DD-RSH-CAM gives substitutional I in diamond cubic silicon in Fd-3m, #227 a shortest I–Si separation, defect charge +2 of 2.70 Å, an off-center distance of the I dopant, charge state +2 of 0.04 Å, a shortest I–Si separation, defect charge 0 of 2.69 Å and an off-center distance of the I dopant, charge state 0 of 0.39 Å.